Calculated properties

DFT-r2SCAN run on Hf3S5Se5Ta2 in P3m1, #156, V_Ta[0] center (site 1 of 2), 45-atom simulation cell finished: DOS within ~0.4 eV of EF = 0.221 states/eV per atom